Computed values

With r2SCAN+rVV10, we obtain for an adatom of O on free-standing monolayer ZrNCl (β) (remark: the same atoms are lower as another defect; such values missed their lab check) a transition level above valence band (0/-2) of 2.23 eV, a transition level below conduction band (0/-2) of -0.04 eV and a transition level relative to the vacuum level (0/-2) of -4.71 eV.
With DD-r2SCAN, we obtain for interstitial Ta in monoclinic hafnium oxide (μ_tot(q = +5) = 0 μB, μ_tot(q = +4) = 1 μB) (remark: the same atoms are lower as another defect; an unsure charge correction) a transition level above valence band (+5/+4) of 2.59 eV and a transition level below conduction band (+5/+4) of 3.99 eV.
Calculations on Ga at the Be position in wurtzite beryllium oxide (P63mc) with DD-RSH-CAM (remark: an unsure finite-size correction; the host's gap may be too wide; this method missed its lab check) yield a transition level above valence band (-3/-5) of 11.27 eV and a transition level below conduction band (-3/-5) of 0.41 eV.
Calculations on Cr_Mo+V_Se defect complex in free-standing 2H-MoSe2 single layer with rev-vdW-DF2 (remark: its spin or shape changed in this method; such values missed their lab check) yield a transition level above valence band (-1/-2) of 2.20 eV, a transition level below conduction band (-1/-2) of -0.71 eV and a transition level relative to the vacuum level (-1/-2) of -3.33 eV.
With DD-r2SCAN, we obtain for Mn on Si's site in zinc-blende SiGe (F-43m) (an ordered alloy, net spin 3 μB at charge 0 and 4 μB at charge -1) (remark: may be a broken-symmetry spin state) a transition level above valence band (0/-1) of 0.41 eV and a transition level below conduction band (0/-1) of 0.69 eV.
Calculations on C on As's site in In3AlAs4 (P-43m) (an ordered alloy) with HSE06 + a hydrogenic model with r2SCAN's band mass (remark: spin-orbit coupling matters here, and is left out; not checked against measurements) yield a transition level above valence band (0/-1) of 0.04 eV and a transition level below conduction band (0/-1) of 0.99 eV.
Calculations on In-site P in free-standing InSe single layer with HSE06 hybrid DFT (remark: such values missed their lab check) yield a transition level above valence band (+2/+1) of 0.40 eV, a transition level below conduction band (+2/+1) of 1.87 eV, a transition level relative to the vacuum level (+2/+1) of -6.03 eV, a transition level above valence band (+1/0) of 0.58 eV, a transition level below conduction band (+1/0) of 1.69 eV and a transition level relative to the vacuum level (+1/0) of -5.85 eV.
Calculations on Na at the Al position in YAl3N4 (Cm) (chemically ordered alloy, 2a site, 4 N neighbors, mean bond length 1.95 Å) with HSE06 hybrid DFT (remark: the host's gap may be too narrow) yield a transition level above valence band (0/-2) of 1.33 eV and a transition level below conduction band (0/-2) of 2.41 eV.
With DD-RSH-CAM, we obtain for interstitial Ti in α-germanium telluride (R3m) (remark: a lower state may be missing; spin-orbit coupling matters here, and is left out; a less sure level; may be too deep; less sure for a partly filled d or f shell; a charge may not be stable; this method missed its lab check) a transition level above valence band (+2/+1) of 0.46 eV, a transition level below conduction band (+2/+1) of 0.08 eV, a transition level above valence band (+1/0) of 0.50 eV and a transition level below conduction band (+1/0) of 0.04 eV.
Calculations on Hg at the Ga position in beta-gallium oxide (C2/m) (6-fold O-coordinated Ga site, mean distance 2.00 Å, total magnetic moment 2 μB for q = +1 and 1 μB for q = 0) with DD-r2SCAN yield a transition level above valence band (+1/0) of 1.72 eV and a transition level below conduction band (+1/0) of 3.82 eV.
Calculations on Ti at the Li position in LiNbO3-type lithium tantalate with DD-RSH-CAM (remark: less sure for a partly filled d or f shell; this method missed its lab check) yield a transition level above valence band (+3/+2) of 4.23 eV, a transition level below conduction band (+3/+2) of 2.39 eV, a transition level above valence band (+2/+1) of 5.65 eV and a transition level below conduction band (+2/+1) of 0.97 eV.
Calculations on amorphous Al3O3N with one added Al atom (lowest-energy site per supercell, averaged over supercells) with DD-PBE0 on r2SCAN geometries (remark: not checked against measurements; a learned potential made the glass; a charge between them is left out, as it didn't stay on the guest) yield a transition level above valence band (+3/+1) of 3.82 eV.
With HSE06 hybrid DFT, we obtain for O at the Sb position in zinc-blende gallium antimonide (remark: an unsure finite-size correction; spin-orbit coupling matters here, and is left out; this method missed its lab check) a transition level above valence band (+1/-1) of 0.33 eV and a transition level below conduction band (+1/-1) of 0.55 eV.
Calculations on interstitial Ti in C (carbon) (Fd-3m) with DD-RSH-CAM (remark: a lower state may be missing; not converged with the cell's size; less sure for a partly filled d or f shell; this method missed its lab check) yield a transition level above valence band (+2/+1) of 0.82 eV, a transition level below conduction band (+2/+1) of 4.73 eV, a transition level above valence band (+1/0) of 1.28 eV and a transition level below conduction band (+1/0) of 4.28 eV.
With HSE06 hybrid DFT, we obtain for As at the Al position in ScAl7N8 (Cm) (chemically ordered alloy, 2a site, 4 N neighbors, mean bond length 1.91 Å) (remark: a charge may not be stable; the host's gap may be too narrow) a transition level above valence band (-2/-4) of 5.19 eV and a transition level below conduction band (-2/-4) of 0.18 eV.
Calculations on Pb at the Zn position in ZnInGaO4 (indium gallium zinc oxide) (R3m) with G₀W₀@r2SCAN + r2SCAN relaxation energies (remark: spin-orbit coupling matters here, and is left out; the host's gap may be too narrow; not converged with the cell's size; not checked against measurements) yield a transition level above valence band (+2/+1) of 2.31 eV and a transition level above valence band (+1/0) of 2.57 eV.
Calculations on Mo at the Y position in trigonal yttrium oxyfluoride with r2SCAN with HSE06 band edges (remark: less sure for a partly filled d or f shell; the host's gap may be too narrow) yield a transition level above valence band (+3/+2) of 2.04 eV, a transition level below conduction band (+3/+2) of 4.59 eV, a transition level above valence band (+2/+1) of 2.68 eV, a transition level below conduction band (+2/+1) of 3.96 eV, a transition level above valence band (+1/0) of 4.44 eV and a transition level below conduction band (+1/0) of 2.20 eV.
With HSE06 + a hydrogenic model with r2SCAN's band mass, we obtain for Sb at the In position in c-indium oxide (at the 8a Wyckoff position with 6 O nearest neighbours, average distance 2.18 Å) (remark: the host's gap may be too narrow) a transition level above valence band (+2/+1) of 2.51 eV, a transition level below conduction band (+2/+1) of 0.10 eV, a transition level above valence band (+1/0) of 2.58 eV and a transition level below conduction band (+1/0) of 0.03 eV.
Calculations on W on an outer site of N in free-standing monolayer WSi2N4 with dielectric-dependent range-separated hybrid r2SCAN (remark: such values missed their lab check) yield a transition level above valence band (0/-1) of 2.07 eV, a transition level below conduction band (0/-1) of 1.19 eV and a transition level relative to the vacuum level (0/-1) of -3.72 eV.
Calculations on Bi-for-S substitution in a freestanding 1T-phase SnS2 monolayer with HSE06 hybrid DFT (remark: the defect holds the carrier little better than the perfect sheet does; the same atoms are lower as another defect; a charge is only barely stable; such values missed their lab check) yield a transition level above valence band (+2/+1) of 0.20 eV, a transition level below conduction band (+2/+1) of 2.33 eV and a transition level relative to the vacuum level (+2/+1) of -7.24 eV.
With HISS, we obtain for interstitial C in α-quartz silica (P3221) (μ_tot(q = +1) = 1 μB, μ_tot(q = 0) = 0 μB) (remark: one charge is never the lowest (negative U); the same atoms are lower as another defect; this method missed its lab check) a transition level above valence band (+1/0) of 3.16 eV and a transition level below conduction band (+1/0) of 5.81 eV.
Calculations on B at the O position in t-zirconia with DD-RSH-CAM (remark: an unsure finite-size correction) yield a transition level above valence band (+5/-3) of 5.18 eV and a transition level below conduction band (+5/-3) of 1.48 eV.
With r2SCAN with HSE06 band edges, we obtain for Ba at the C position in 4H-silicon carbide (lattice site of multiplicity 2 and Wyckoff letter b, bonded to 4 Si, bond lengths averaging 1.88 Å) (remark: an unsure finite-size correction; a charge may not be stable; the host's gap may be too narrow) a transition level above valence band (+5/+4) of 0.57 eV, a transition level below conduction band (+5/+4) of 2.57 eV, a transition level above valence band (+4/+3) of 0.62 eV and a transition level below conduction band (+4/+3) of 2.52 eV.
With DD-r2SCAN, we obtain for interstitial H in zinc-blende ZnSe (F-43m) (in its lowest form at each charge) (remark: not checked against measurements) a transition level above valence band (+1/-1) of 1.84 eV, a pressure coefficient of the transition level's height above the valence band (+1/-1) of -35 meV/GPa and a pressure coefficient of the transition level's depth below the conduction band (+1/-1) of 105 meV/GPa.